DFT results

According to r2SCAN+rVV10 with HSE06 band edges, R-3m NaTmS2(10-14) on F-43m InP(110) (remark: 4f levels left out) has a VBM of NaTmS2 relative to InP of -1.24 eV and a CBM of NaTmS2 relative to InP of 0.546 eV.
According to r2SCAN+rVV10 with HSE06 band edges, cubic Na2Se(110) grown on monoclinic ScNbO4(010) has a VBM of Na2Se relative to ScNbO4 of 2.11 eV and a CBM of Na2Se relative to ScNbO4 of -0.0780 eV.
At the r2SCAN+rVV10 with HSE06 band edges level, Cmce BaSiN2(010) on Pm-3m RbHgF3(110) shows a VBM of BaSiN2 relative to RbHgF3 of 1.55 eV and a CBM of BaSiN2 relative to RbHgF3 of 3.46 eV.
At the r2SCAN+rVV10 with HSE06 band edges level, cubic AlP(110) grown on hexagonal MoSe2(0001) shows a VBM of AlP relative to MoSe2 of -1.09 eV and a CBM of AlP relative to MoSe2 of -0.230 eV.
At the r2SCAN+rVV10 with HSE06 band edges level, stannite-type Cu2CdSnTe4(001) grown on trigonal Mg3Sb2(10-11) shows a VBM of Cu2CdSnTe4 relative to Mg3Sb2 of -0.379 eV and a CBM of Cu2CdSnTe4 relative to Mg3Sb2 of -0.384 eV.
According to r2SCAN+rVV10 with HSE06 band edges, orthorhombic LaYO3(100) grown on hexagonal SrAgP(10-12) has a VBM of LaYO3 relative to SrAgP of -3.63 eV and a CBM of LaYO3 relative to SrAgP of 1.78 eV.
At the r2SCAN+rVV10 with HSE06 band edges level, t-HfO2(001) grown on orthorhombic Ag2BaSnS4(001) shows a VBM of HfO2 relative to Ag2BaSnS4 of -3.43 eV and a CBM of HfO2 relative to Ag2BaSnS4 of 1.55 eV.
According to r2SCAN+rVV10 with HSE06 band edges, cubic SrTiO3(100) grown on cubic BaO(100) has a VBM of SrTiO3 relative to BaO of -0.156 eV and a CBM of SrTiO3 relative to BaO of -0.0468 eV.